Task: estimate the ωB97M-V/SMD//B3LYP-D4 with no outer waters result for the aqueous conversion of [TiO(H2PO4)2(H2O)3] (distorted octahedral, singlet, ligand bound by 2 phosphoryl O, protonated at phosphoryl O ×4) to [Ti(HPO4)(H2PO4)(OH)(H2O)2] (octahedral, singlet, ligand bound by 3 phosphoryl O, protonated at phosphoryl O ×3) (balanced by liquid water; ligand, in any protonation state: phosphate) (remark: not checked against measurements).
Answer: standard Gibbs free energy change at 25 °C 20.1 kJ/mol

Q: What does LC-ωPBE-D3(BJ)/SMD//B3LYP-D4 with no outer waters give for the aqueous conversion of [WO(C6H6O7)(OH)2] (distorted octahedral, singlet, ligand bound by 1 alcohol O and 2 carboxyl O, protonated at carboxyl O ×2) to [WO(C6H6O7)(OH)2(H2O)] (octahedral, singlet, ligand bound by 1 alcohol O and 1 carboxyl O, protonated at carboxyl O ×2) (balanced by liquid water; ligand, in any protonation state: citrate) (remark: not checked against measurements)?
A: The standard Gibbs free energy change at 25 °C is 25.9 kJ/mol.